First-principles data

NbSe2IBr (space group P-1), Te substitutional on I, on 1 of 6 sublattice sites / PBEsol+SOC / total magnetic moment per cell 0.975 Bohr magnetons / highest spin moment of any atom 0.234 Bohr magnetons / largest magnitude of the atomic orbital moment μL 0.024 Bohr magnetons
manganese mononitride (space group Fm-3m), Se substitutional on N, on 1 of 16 sublattice sites / HISS (remark: not the ground state) / total magnetic moment per cell 64.05 Bohr magnetons / highest spin moment of any atom 3.786 Bohr magnetons
KAgO2 (space group Pmmm), neutral Ag vacancy, 32-atom cell / PBEsol / total magnetic moment per cell 3 Bohr magnetons / highest spin moment of any atom 0.388 Bohr magnetons
Ba3HfFe2O9 (space group P-3m1), neutral vacancy on the Ba sublattice (site 2 of 2), 30-atom supercell / r²SCAN / total magnetic moment per cell 14 Bohr magnetons / highest spin moment of any atom 3.267 Bohr magnetons
MgCdTe2 (space group Pmm2), Bi substitutional on Te (site 6 of 6), dopant: Bi, 8.33% / HSE06 (remark: doubtful: differences from other cells or methods may come from unequal k-meshes, smearings or other settings) / total magnetic moment per cell 0.998 Bohr magnetons / highest spin moment of any atom 0.320 Bohr magnetons
alpha-vanadium pentoxide, Ru substitutional on vanadium, on 1 of 8 sublattice sites / TASK / total magnetic moment per cell 1 Bohr magnetons / highest spin moment of any atom 0.539 Bohr magnetons
barium tungstate (space group C2/c), Co substitutional on W, on 1 of 4 sublattice sites / r²SCAN / total magnetic moment per cell 3 Bohr magnetons / highest spin moment of any atom 1.690 Bohr magnetons
La6OsI10 (space group P-1), neutral La vacancy (site 2 of 3), 34-atom cell / PBEsol / total magnetic moment per cell 1 Bohr magnetons / highest spin moment of any atom 0.064 Bohr magnetons
NpN (space group Fm-3m), Y substituting for Np, 1 in 16 / HSE06 / total magnetic moment per cell 52.01 Bohr magnetons / highest spin moment of any atom 2.878 Bohr magnetons
ScInN2 (space group Pmmm), neutral In vacancy (site 1 of 2), 24-atom cell / LDA (remark: doubtful: the moment doesn't fit the electron count, so bands are partly filled on this k-mesh) / total magnetic moment per cell 2.006 Bohr magnetons / highest spin moment of any atom 0.469 Bohr magnetons
2H-copper aluminum oxide (space group P63/mmc), Pd substitutional on Cu, on 1 of 8 sublattice sites / BLYP+U / total magnetic moment per cell 1.002 Bohr magnetons / highest spin moment of any atom 0.430 Bohr magnetons
Pb2AlTaO6 (space group R-3), Ge substitutional on Al, on 1 of 4 sublattice sites / HSE06 (remark: doubtful) / total magnetic moment per cell 0.250 Bohr magnetons / highest spin moment of any atom 0.032 Bohr magnetons